First-principles data

* Ba2CuZnAl2 [No. 187]: TM density of states within about 0.2 eV of the Fermi level 0.992 states/eV per atom
* Ti3PdAg2 [No. 123]: r2SCAN density of states within about 0.2 eV of the Fermi level 0.851 states/eV per atom, spin polarisation near the Fermi level 12.10 %, largest spin moment on one atom 0.900 μB, Drude plasma energy (mean over directions) 4.561 eV, Drude plasma energy (in the basal plane) 4.681 eV, Drude plasma energy (along c) 4.312 eV